DFT results

Formula & Symmetry & Method & Result \\
\hline
TiTeSe & P21/m & r2SCAN+rVV10 & layer exfoliation energy 19.8 meV/Å²; E$_{exf}$ 77 meV atom⁻¹; E$_{exf}$ (lower-energy stacking) 20.9 meV/Å²; monolayer DOS at E$_F$ 0.30 per eV per atom; VB–CB overlap (monolayer) 0.44 eV \\
GdPSe2S2 & P-1 & r2SCAN+rVV10 & layer exfoliation energy 15.1 meV/Å²; E$_{exf}$ 55 meV atom⁻¹; monolayer ionization potential 6.65 eV; electron affinity E$_{EA}$ of the free-standing monolayer 4.29 eV \\
LiV$_3$Cl$_8$ & R-3m & r2SCAN+U+rVV10 & layer exfoliation energy 12.8 meV/Å²; E$_{exf}$ 48 meV atom⁻¹; monolayer work function 6.03 eV; monolayer total magnetic moment 8 μB per formula unit \\
Ba$_4$AgAu & C2/c & r2SCAN+rVV10 & layer exfoliation energy 38.1 meV/Å²; E$_{exf}$ 200 meV atom⁻¹; monolayer DOS at E$_F$ 0.82 per eV per atom; monolayer work function 2.42 eV; out-of-plane distance between a layer's outermost nuclei 6.87 angstrom \\
Nb$_3$SeBr$_4$Cl$_3$ & P3m1 & r2SCAN+rVV10 & layer exfoliation energy 15.6 meV/Å²; E$_{exf}$ 61 meV atom⁻¹; ΔV$_{vac}$ across the monolayer 0.48 eV; out-of-plane distance between a layer's outermost nuclei 3.47 angstrom; single-layer strain on separation from the parent crystal 0.0 % \\
MnPdTe$_4$ & P2/m & r2SCAN+rVV10 & layer exfoliation energy 29.8 meV/Å²; E$_{exf}$ 138 meV atom⁻¹; monolayer DOS at E$_F$ 0.48 per eV per atom; monolayer work function 4.79 eV; monolayer total magnetic moment 2.97 μB per formula unit \\
AlCl2F & Immm & r2SCAN+rVV10 & layer exfoliation energy 13.3 meV/Å²; E$_{exf}$ 40 meV atom⁻¹; monolayer ionization potential 8.10 eV; electron affinity E$_{EA}$ of the free-standing monolayer 1.97 eV; out-of-plane distance between a layer's outermost nuclei 3.21 angstrom \\
CaV$_2$O$_2$F$_8$ & C2/m & r2SCAN+rVV10 & layer exfoliation energy 11.9 meV/Å²; E$_{exf}$ 24 meV atom⁻¹; monolayer ionization potential 10.18 eV; electron affinity E$_{EA}$ of the free-standing monolayer 6.37 eV; out-of-plane distance between a layer's outermost nuclei 6.24 angstrom \\
La$_2$FeC & Immm & r2SCAN+rVV10 & layer exfoliation energy 63.8 meV/Å²; E$_{exf}$ 222 meV atom⁻¹; monolayer DOS at E$_F$ 0.64 per eV per atom; monolayer work function 3.02 eV; out-of-plane distance between a layer's outermost nuclei 3.55 angstrom \\
ZrSnO3 & R-3 & r2SCAN+rVV10 & layer exfoliation energy 14.8 meV/Å²; E$_{exf}$ 38 meV atom⁻¹; monolayer ionization potential 5.87 eV \\
germanium arsenide & R-3m & r2SCAN+rVV10 & layer exfoliation energy 18.3 meV/Å²; E$_{exf}$ 56 meV atom⁻¹; monolayer ionization potential 5.72 eV; electron affinity E$_{EA}$ of the free-standing monolayer 4.22 eV \\
MgTlP & R-3m & r2SCAN+rVV10 & layer exfoliation energy 21.4 meV/Å²; E$_{exf}$ 57 meV atom⁻¹; E$_{exf}$ (lower-energy stacking) 22.4 meV/Å² \\
titanium(IV) sulfide & P-3m1 & r2SCAN+rVV10 & layer exfoliation energy 21.1 meV/Å²; E$_{exf}$ 71 meV atom⁻¹; monolayer ionization potential 6.08 eV; electron affinity E$_{EA}$ of the free-standing monolayer 5.79 eV \\
hafnium trisulfide & Cmcm & r2SCAN+rVV10 & layer exfoliation energy 17.6 meV/Å²; E$_{exf}$ 40 meV atom⁻¹; E$_{exf}$ (lower-energy stacking) 20.9 meV/Å² \\
CoFeSe4 & P2/m & r2SCAN+rVV10 & layer exfoliation energy 24.8 meV/Å²; E$_{exf}$ 88 meV atom⁻¹; exfoliation energy of the unrelaxed monolayer 33.5 meV/Å²; monolayer DOS at E$_F$ 0.36 per eV per atom; monolayer work function 5.41 eV \\
SrCaIrGa & R3m & r2SCAN+rVV10 & layer exfoliation energy 40.8 meV/Å²; E$_{exf}$ 160 meV atom⁻¹; monolayer DOS at E$_F$ 0.58 per eV per atom; ΔV$_{vac}$ across the monolayer 0.26 eV; out-of-plane distance between a layer's outermost nuclei 3.76 angstrom \\
In2HfF6 & C2/m & r2SCAN+rVV10 & layer exfoliation energy 14.1 meV/Å²; E$_{exf}$ 40 meV atom⁻¹; monolayer ionization potential 6.15 eV \\
TaMo4S10 & P1 & r2SCAN+rVV10 & layer exfoliation energy 26.1 meV/Å²; E$_{exf}$ 78 meV atom⁻¹; monolayer DOS at E$_F$ 0.30 per eV per atom; monolayer work function 6.06 eV; out-of-plane distance between a layer's outermost nuclei 3.10 angstrom \\
Zr$_2$PTe$_2$ & R-3m & r2SCAN+rVV10 & layer exfoliation energy 23.3 meV/Å²; E$_{exf}$ 59 meV atom⁻¹; monolayer DOS at E$_F$ 0.32 per eV per atom; monolayer work function 5.17 eV; out-of-plane distance between a layer's outermost nuclei 6.64 angstrom \\
Ti$_2$SiAsTe$_2$ & P-4m2 & r2SCAN+rVV10 & layer exfoliation energy 26.4 meV/Å²; E$_{exf}$ 57 meV atom⁻¹; monolayer DOS at E$_F$ 0.33 per eV per atom; monolayer work function 4.81 eV; out-of-plane distance between a layer's outermost nuclei 6.59 angstrom \\
Y2N & P-3m1 & r2SCAN+rVV10 & layer exfoliation energy 147.5 meV/Å²; E$_{exf}$ 524 meV atom⁻¹; monolayer DOS at E$_F$ 0.66 per eV per atom; monolayer work function 3.78 eV; monolayer total magnetic moment 2.62 μB per formula unit \\
NiFeTe & P-3m1 & r2SCAN+rVV10 & layer exfoliation energy 27.7 meV/Å²; E$_{exf}$ 64 meV atom⁻¹; monolayer DOS at E$_F$ 0.55 per eV per atom; monolayer work function 4.18 eV; monolayer total magnetic moment 3.18 μB per formula unit \\
FeCl3 & P312 & r2SCAN+U+rVV10 & layer exfoliation energy 12.4 meV/Å²; E$_{exf}$ 49 meV atom⁻¹; E$_{exf}$ (lower-energy stacking) 12.6 meV/Å²; monolayer ionization potential 8.04 eV \\
YCrI$_6$ & C2 & r2SCAN+U+rVV10 & layer exfoliation energy 12.1 meV/Å²; E$_{exf}$ 68 meV atom⁻¹; E$_{exf}$ (lower-energy stacking) 12.3 meV/Å² \\